According to r2SCAN, AuSr3 (P4/mmm) has an average partial charge on strontium by Bader partitioning of 0.62 e and an average partial charge on gold by Bader partitioning of -1.86 e.